First-principles data

HSE gives K4 Mn1 Mo3 O12 in P$\bar{1}$ a magnitude of the largest Mn magnetic moment within atomic spheres of 4.12 μ_B.